{"formula": "gaseous IrOCl⁻", "case": "doublet, anion of: chlorooxoiridium", "xc": "B2GP-PLYP-D3(BJ)//ωB97X-D3(BJ)", "remark": "a ground state's spin is unsure; spin-contaminated", "quartet–doublet electronic energy gap (EQ − ED) [eV]": 0.19}